PBEsol ΔSCF on HSE06 geometries predicts that an O atom (bonded to 1 Si at 1.62 Å and 1 Hf at 1.97 Å with an angle of 136°; 7.4 Å into the amorphous HfSiO4 from the interface) in a stack of HfSiO$_{4}$/Si(001) (remark: atoms' shifts narrowly missed their lab check; one small model of the interface) has a ΔBE(O 1s) vs. the amorphous HfSiO$_{4}$ interior mean of 0.09 eV, an initial-state O 1s core-level shift with respect to the average line position inside the a-HfSiO$_{4}$ of 0.05 eV and a screening contribution to the O 1s binding energy shift relative to the average in the amorphous HfSiO$_{4}$ interior of 0.04 eV.